Computed values

* surface obtained by adsorbing 14.4 HF per nm² on bare a-Al<sub>2</sub>O<sub>3</sub>, surface unit cell of 1.11 nm²: r2SCAN+rVV10 (remark: a rebuilt layer, which a real surface needn't reach; one patch of a glass that a learned potential made; the slab may be too thin) mean Bader charge of added F bonded to 1 Al -0.87 e, mean length of the F-Al bonds formed by added F with Al coordination number 1 1.687 Å
* a-InZnO (In:Zn = 1:2), O atom (bonded to 3 In and 1 Zn; to 2 In and 1 Zn without the defect; 2.90 Å from the defect) at an O vacancy (charge 0; the missing O was bonded to 2 In and 2 Zn; nearest metals In at 2.0 Å, Zn at 2.0 Å, Zn at 2.1 Å, In at 2.4 Å and Zn at 3.4 Å): r2SCAN meta-GGA (remark: not checked against measurements; a learned potential made the glass; it may ionize in a larger cell; with the core hole its sign may differ) initial-state O 1s core-level shift (CLS) from the mean O binding energy in the defect-free film 0.14 eV, O 1s BE shift (initial state only, same atom, defective minus pristine) 0.36 eV
* aqueous cleavage of the Si-P bond of SiH2(OH)-PH2 (a cluster model of phosphorus-doped silicon) by HF, extra explicit waters: 3, etchant: 1 M, mechanism: associative: ωB97M-V/C-PCM//B3LYP-D4 (remark: this method missed its lab check) free energy of activation ΔG<sub>act</sub> (25 °C, max. rise from reactants or any prior minimum) 62.2 kJ/mol, base-10 logarithm of the per-bond Eyring rate in s⁻¹ at 25 °C and an etchant concentration of 1 mol L⁻¹ 1.9
* SiMe3Cl adsorbed on chlorinated rutile TiO2(110), with 2.6 terminal Cl and 2.6 bridging Cl per nm², coverage 0.87 per nm², intact: RPBE-D3//r2SCAN+rVV10 (remark: not checked against measurements; depends on the slab's thickness) E<sub>ad</sub> (negative values indicate attraction to the surface) -0.65 eV
* GaF<sub>3</sub>(01-12) with one added GaF<sub>3</sub> unit, added Ga atom (originally bonded to 6 F) carrying 2 hfac (the surface has 2 F fewer), surface unit cell of 2.01 nm²: r2SCAN+rVV10 Bader charge on Ga 2.13 e, total Bader charge on the ligands -1.30 e, outward relaxation of the Ga atom 0.97 Å, shortest bond length between the Ga atom and the surface 1.93 Å, number of unbroken bonds between the Ga atom and the surface 2
* a-InGaZnO (In:Ga:Zn = 1:4:1), metal with the most spin at an O vacancy holding one H (charge 0; with one electron trapped on metals): HSE06 on r2SCAN geometries (remark: not checked against measurements; a learned potential made the glass; this method's Ga and In couplings were 30 to 70% too small in two measured radicals; the isotropic part lacks core polarization; such forms are almost never the stable ones; most sites may ionize in a larger cell) isotropic ⁶⁹Ga hyperfine coupling (mean over 7 sites where that is Ga) 2473 MHz, isotropic ⁶⁹Ga hyperfine coupling (lowest of 7 sites where that is Ga) 1143 MHz, isotropic ⁶⁹Ga hyperfine coupling (highest of 7 sites where that is Ga) 3952 MHz, scatter (1σ) of the isotropic ⁶⁹Ga hyperfine coupling (over 7 sites where that is Ga) 872 MHz, isotropic ⁶⁹Ga hyperfine coupling (mean over the 3 sites where it's bonded to 3 O) 1789 MHz, isotropic ⁶⁹Ga hyperfine coupling (mean over the 3 sites where it's bonded to 4 O) 3107 MHz
* amorphous Si2N2O, reaction Si-O + NH3 → Si-NH2 + H-O of one molecule with one Si-O bond, mean over 3 typical bonds: rev-vdW-DF2 on r2SCAN+rVV10 geometries (remark: the same calculation in r2SCAN+rVV10 missed its lab check on reaction energies; a learned potential made the glass; at some sites the attacked bond doesn't fully break) net reaction energy E<sub>rxn</sub> (reference: molecule in vacuum and empty glass matrix, negative values favorable) 1.42 eV
* tungsten (space group Im-3m, cubic), (6 5 -1) surface plane, unreconstructed (110) vicinal: LDA on rescaled PBEsol geometries (remark: not checked against measurements) surface energy per unit area 3.8 J/m²
* added Y atom in a-Si<sub>3</sub>N<sub>4</sub>, energetically preferred site of each cell, arithmetic mean over cells: PBEsol on r2SCAN geometries (remark: not checked against measurements; a learned potential made the glass; the guest binds to a flaw of the glass in some cells) (+1/+3) charge transition level above the VBM 0.66 eV
* second transition state in the aqueous cleavage of the Si-H bond of Si(OSiH3)2(SiH3)-H (a cluster model of silicon's native oxide) by OH⁻, 3 further explicit waters, etchant at 1 mol/L, associative path; at this point: Si-H breaks and 2 H transfers: B3LYP-D4/C-PCM Si–H distance to the leaving group 2.696 Å, imaginary frequency (absolute value) 644 cm-1
* atomic P on the Si-terminated MnP-type RhSi(011) surface, axes b < a < c, 1.3 P atoms/nm², most stable site: r2SCAN+rVV10 on rescaled rev-vdW-DF2 geometries (remark: the same calculation in rev-vdW-DF2 missed its lab check on pure metals) energy change on dissociating gaseous PH<sub>3</sub> into one P adatom and 3/2 H<sub>2</sub>(g) (negative if energy is released) -0.95 eV
* supported Cu_6 cluster on bare GaAs(110), unreacted with the surface: r2SCAN+rVV10 (remark: this method missed its lab check; an atom lies within the surface; a larger cell may hold a lower, longer shape; rests on an intact structure that is metastable against reacting with the surface; the flat form isn't level) energy of the heaped or upright form less the flat-lying form -0.25 eV
* amorphous Si3N4, reaction Si-N + H2 → Si-H + H-N of one molecule with one Si-N bond, at one 1.75 Å bond picked as typical, with the attacked Si bonded to 4 N, and the leaving N to 3 Si at angles of 113° and 123° to the bond: rev-vdW-DF2 on r2SCAN+rVV10 geometries (remark: the same calculation in r2SCAN+rVV10 missed its lab check on reaction energies; a learned potential made the glass; the attacked bond doesn't fully break) net reaction energy E<sub>rxn</sub> (reference: molecule in vacuum and empty glass matrix, negative values favorable) 1.12 eV
* nitrogen incorporated in place of oxygen in the amorphous InGaZnO<sub>4</sub> network, O site, original bond lengths 1.91 Å (Zn) and 2.16, 2.16, 2.29 Å (In): DD-PBE0 (remark: a learned potential made the glass; not checked against measurements, and a related check on crystals missed; a single hole may be bound too weakly; one site in one model) correlation energy U 0.38 eV
* gaseous SiH2(SMe), name: dihydrido(methanethiolato)silicon: ωB97M-V without VV10//ωB97X-D3(BJ) (remark: not checked against measurements) mean static electronic polarisability 10.2 Å^3
* individual P atom on the (111) surface of Ir: r2SCAN+rVV10 (remark: this method missed its lab check on barriers) adatom migration barrier for hopping in the most favorable direction 0.554 eV